## 4H-SiC (P63mc), Cd on Si's site, 4H polytype, charge 0, spin 1, on the hexagonal site of Si, about Cs symmetry, nucleus: Si with 4 C at 1.84 to 1.89 Å, 1.84 Å from the atom with the most spin, mean of 2 alike
r2SCAN on HSE06 geometries results
net spin on the atom (in its Voronoi cell): 0.003 electrons

## monoclinic hafnium oxide, hafnium-site lead, charge -1, spin 1/2, about C1 symmetry, nucleus: Pb with 7 O at 2.16 to 2.46 Å, part of the defect and with the most spin
r2SCAN on HSE06 geometries results
remark: this charge is never the stable one
net spin on the atom (in its Voronoi cell): 0.323 electrons